First-principles data

Formula; Space group; Case; Theory; Remark; Substitution energy [eV]
LaY2AlC; P2/m; Ba substituting for La, 1 in 6; mBEEF; doubtful: it includes the strain energy of another functional's geometry; 1.9